Simulation summary

According to RPBE//rev-vdW-DF2, CHCHCC on the Al-terminated (110) surface of Al3Ti (remark: the same calculation in rev-vdW-DF2 missed its lab check) has an E_form using CH4 gas and H2 gas as references of 6.50 eV. At the rev-vdW-DF2 level, cyclo[C(C(C)(CH3))CHCHC(C)CHCH] adsorbed on Ru(10-11) (remark: this method missed its lab check) shows an E_form using CH4 gas and H2 gas as references of 7.76 eV. At the r2SCAN+rVV10//rev-vdW-DF2 level, CH2CH adsorbed on Al/Sc-terminated Al3Sc(111) (remark: the same calculation in rev-vdW-DF2 missed its lab check) shows an E_form using CH4 gas and H2 gas as references of 2.19 eV. At the r2SCAN+rVV10//rev-vdW-DF2 level, CHC adsorbed on Rh(111) precovered with 3.0 I per nm² (1.01 nm² cell) (remark: the same calculation in rev-vdW-DF2 missed its lab check on clean surfaces; the slab's lower magnetic state isn't used) shows an E_form using CH4 gas and H2 gas as references of 2.71 eV and a change in adsorption energy relative to the clean surface (positive = weaker binding) of 0.14 eV. According to r2SCAN, V_Ir at the fcc Ir(311) surface (ideal truncation of the bulk crystal) (remark: not checked against measurements) has an E^f with respect to bulk of 0.60 eV. At the optB88-vdW//rev-vdW-DF2 level, atomic Hf adsorbed on Hf/N-terminated HfN(100) (remark: the same calculation in rev-vdW-DF2 missed its lab check; the program warned about an electronic state) shows a formation energy against Hf(s) of 2.17 eV. At the HSE06 level, N-doped amorphous In-Zn-O (one N_O, In:Zn = 5:1) (O site, d(O–Zn) = 1.87, 1.91 Å and d(O–In) = 2.03 Å in the pristine structure, E_F = E_CBM, chemical potentials from ½N2 and ½O2) (remark: a learned potential made the glass; not checked against measurements, and a related check on crystals missed; a single hole may be bound too weakly; one site in one model) shows a formation energy in charge state 0 of 4.54 eV. According to DD-PBE0, amorphous Ga2O3 containing an F_i defect (fluoride site at q = -1, F–Ga bond lengths 1.96 and 2.24 Å, Fermi level at the CBM, referenced to ½F2) (remark: a learned potential made the glass; not checked against measurements; one site in one model) has a formation energy in charge state -1 of -4.74 eV. At the HISS level, interstitial H near the interface of pseudomorphic Si0.5Ge0.5 on Si(001) (4.1 Å into the Si from interface 1, bonded to 2 Si at charge +1, bonded to 1 Si at charge -1, Fermi level at the VBM of Si0.5Ge0.5, against H2 molecules) (remark: one site in one model; not checked against measurements) shows a defect formation energy in charge state +1 of 1.22 eV, a defect formation energy in charge state 0 of 1.86 eV and a defect formation energy in charge state -1 of 2.24 eV. At the r2SCAN+rVV10//rev-vdW-DF2 level, the CHCHCHC/TiSi(210) adsorption system (Si-terminated surface, crystal axes chosen so that b < c < a) (remark: the same calculation in rev-vdW-DF2 missed its lab check) shows an E_form using CH4 gas and H2 gas as references of 4.56 eV. According to HISS, one added water molecule (whole or as two hydroxyls) in amorphous In-Ga oxide (In:Ga = 1:2) (at a site beside a void where it rests at charge 0 as two hydroxyls, with O bonded to Ga at 1.85 Å, Ga at 2.02 Å, and O bonded to Ga at 1.84 Å, Ga at 1.87 Å, Fermi level at the conduction band minimum, against water vapour) (remark: a learned potential made the glass; not checked against measurements, and a related check on crystals missed; without dispersion; one site in one model) has a formation energy in charge state 0 of -1.81 eV. At the RPBE//rev-vdW-DF2 level, Ta(N(CH3)2)4/TaSi2(10-12) (Si-terminated) (remark: the same calculation in rev-vdW-DF2 missed its lab check) shows a ΔE_form (ref. Ta(s), CH4(g), NH3(g), H2(g)) of 9.21 eV.